Simulation summary

* monoclinic Y2Si4CN6 (space group P2_1/c, monoclinic), at 600 K: r²SCAN lattice thermal conductivity (a) 2.3 W/(m K), lattice thermal conductivity (b) 1.8 W/(m K), lattice thermal conductivity (c) 2.3 W/(m K)
* Cu2GaBS4 (space group I-4), at 300 K: r²SCAN lattice thermal conductivity 6.9 W/(m K), isotopically pure lattice thermal conductivity 7.0 W/(m K), lattice thermal conductivity in 100 nm grains 3.3 W/(m K), lattice thermal diffusivity 3.2 mm²/s, isochoric heat capacity 2.14 MJ/(m³ K), heat capacity weighted anharmonic linewidth percent of frequency 1.9
* AgCoIrF6 (space group P-31c), at 300 K: r2SCAN+U lattice thermal conductivity 1.7 W/(m K), isotopically pure lattice thermal conductivity 1.7 W/(m K), lattice thermal conductivity in 100 nm grains 1.5 W/(m K), lattice thermal diffusivity 0.68 mm²/s, isochoric heat capacity 2.46 MJ/(m³ K), heat capacity weighted anharmonic linewidth percent of frequency 3.5
* rhombohedral BaPt(BO3)2 (space group R-3, rhombohedral), at 600 K: r²SCAN lattice thermal conductivity (a) 4.2 W/(m K), lattice thermal conductivity (b) 4.2 W/(m K), lattice thermal conductivity (c) 2.2 W/(m K)
* SrGaAlS4 (space group P4/nbm), at 600 K: r²SCAN lattice thermal conductivity 1.9 W/(m K), isotopically pure lattice thermal conductivity 1.9 W/(m K), lattice thermal conductivity in 100 nm grains 1.6 W/(m K), lattice thermal diffusivity 1.1 mm²/s, isochoric heat capacity 1.68 MJ/(m³ K), heat capacity weighted anharmonic linewidth percent of frequency 3.8
* rhombohedral VSb3Se8 (space group R-3m, rhombohedral), at 600 K: r2SCAN+rVV10 (remark: metallic, and in good metals electrons carry most of the heat; the lattice part leaves out scattering by electrons, so may be too high) lattice thermal conductivity (a) 4.2 W/(m K), lattice thermal conductivity (b) 4.2 W/(m K), lattice thermal conductivity (c) 0.73 W/(m K)
* hexagonal Mg3BeAl8O16 (magnesium beryllium aluminum oxide) (space group P6_3mc, hexagonal), at 300 K: r²SCAN lattice thermal conductivity (a) 23 W/(m K), lattice thermal conductivity (b) 23 W/(m K), lattice thermal conductivity (c) 23 W/(m K)
* t-Se, at 600 K: r2SCAN+rVV10 lattice thermal conductivity (a) 0.49 W/(m K), lattice thermal conductivity (b) 0.49 W/(m K), lattice thermal conductivity (c) 2.4 W/(m K)
* angelellite (Fe4O3(AsO4)2) (space group P-1, triclinic), at 600 K: r2SCAN+U lattice thermal conductivity 3.4 W/(m K), isotopically pure lattice thermal conductivity 3.4 W/(m K), lattice thermal conductivity in 100 nm grains 2.8 W/(m K), lattice thermal diffusivity 1.0 mm²/s, isochoric heat capacity 3.36 MJ/(m³ K), heat capacity weighted anharmonic linewidth percent of frequency 4.7
* ilmenite CoMnO3, at 600 K: r2SCAN+U lattice thermal conductivity 8.1 W/(m K), isotopically pure lattice thermal conductivity 8.1 W/(m K), lattice thermal conductivity in 100 nm grains 5.7 W/(m K), lattice thermal diffusivity 2.1 mm²/s, isochoric heat capacity 3.92 MJ/(m³ K), heat capacity weighted anharmonic linewidth percent of frequency 2.3
* La2SiO4Te (space group Pbcm), at 300 K: r²SCAN lattice thermal conductivity 2.5 W/(m K), isotopically pure lattice thermal conductivity 2.6 W/(m K), lattice thermal conductivity in 100 nm grains 2.0 W/(m K), lattice thermal diffusivity 1.3 mm²/s, isochoric heat capacity 1.91 MJ/(m³ K), heat capacity weighted anharmonic linewidth percent of frequency 1.6
* Ca2PdNbO6 (space group P21/m), at 300 K: r²SCAN lattice thermal conductivity (a) 5.1 W/(m K), lattice thermal conductivity (b) 5.8 W/(m K), lattice thermal conductivity (c) 4.6 W/(m K)
* tetragonal Sr2RhO4 (strontium rhodium oxide) (space group I4_1/acd, tetragonal), at 300 K: r²SCAN lattice thermal conductivity (a) 3.4 W/(m K), lattice thermal conductivity (b) 3.4 W/(m K), lattice thermal conductivity (c) 3.0 W/(m K)
* triclinic PdVF6 (palladium vanadium fluoride) (space group P-1, triclinic), at 300 K: r2SCAN+U lattice thermal conductivity (a) 4.9 W/(m K), lattice thermal conductivity (b) 5.1 W/(m K), lattice thermal conductivity (c) 6.2 W/(m K)
* 3R-AgCrO2, at 300 K: r2SCAN+U lattice thermal conductivity 52 W/(m K), isotopically pure lattice thermal conductivity 53 W/(m K), lattice thermal conductivity in 100 nm grains 29 W/(m K), lattice thermal diffusivity 20 mm²/s, isochoric heat capacity 2.64 MJ/(m³ K), heat capacity weighted anharmonic linewidth percent of frequency 0.59
* Sr2InAlO5 (space group Cmc21), at 600 K: r²SCAN lattice thermal conductivity 2.5 W/(m K), isotopically pure lattice thermal conductivity 2.5 W/(m K), lattice thermal conductivity in 100 nm grains 2.2 W/(m K), lattice thermal diffusivity 0.90 mm²/s, isochoric heat capacity 2.82 MJ/(m³ K), heat capacity weighted anharmonic linewidth percent of frequency 4.9